crystal, symmetry, system, theory, remark, result
ZrSe2, P-3m1, -, DFT (LDA), -, volume per atom 24 Å³ per atom
Pb3C2Ge, I-4m2, -, DFT-PBE, -, volume per atom 24 Å³ per atom
ordered PbHf0.5Ti0.5O3, I4/m, -, r2SCAN0, -, "calculated direct gap Eg,dir 4.810 eV"
La2Y2Si3, P-6m2, -, DFT-PBE, -, volume per atom 32 Å³ per atom
HfTi2SiO8, Pm, uniaxially strained by +1.5% along [010], DFT (LDA), -, volume per atom 10 Å³ per atom
ordered Zr0.5Ti0.5GeS4, Immm, -, DFT-r2SCAN, -, D(E) averaged from about 0.4 eV below to about 0.4 eV above EF 0.157 states/eV per atom
ordered Ga0.5Al0.5Bi, P3m1, uniaxially strained by -2.4% along [0001], DFT-PBE, without LO-TO splitting, top zone-centre optical mode 282 1/cm
Hf4CN3, Pm-3m, -, PET-MAD-S 1.6 (machine-learned potential), -, VRH shear modulus G 154.5 GPa; VRH Young's modulus 383.6 GPa; second-order elastic constant C11 552.0 GPa; second-order elastic constant C12 95.04 GPa; second-order elastic constant C44 118.3 GPa; νH 0.241
Al2TaSbO8, P2, -, DFT-PBE, doubtful, hole conductivity effective mass (directional harmonic mean) 1.555 mₑ
Cu2PdSn, P21/m, -1% biaxial strain in the (001) plane, PET-OMAD-S (machine-learned potential), -, volume per atom 14 Å³ per atom
anhydrite (CaSO4), Cmcm, -2.4% biaxial strain in the (001) plane, DFT-PBEsol, -, conduction-band effective mass 0.53 mₑ
IrSi, Pm-3m, -, SCAN, without LO-TO splitting, top zone-centre optical mode 218 1/cm
anatase TiO2, -, shear strain of +3% between the [110] and [001] directions, Buckingham (force field), -, energy difference ΔE with respect to the unstrained lattice 0.809 meV/atom; stress in shear 0.769 GPa
CaAl2HfO6, Imm2, under 9 GPa pressure, DFT-PBEsol, -, calculated band gap 4.1 eV
ordered Ge0.75Si0.25, P-4m2, uniaxially strained by +2% along [001], rev-vdW-DF2, -, volume per atom 23 Å³ per atom
ordered Mg0.25Zn0.75O, P3m1, -, DFT-PBEsol, -, volume per atom 12 Å³ per atom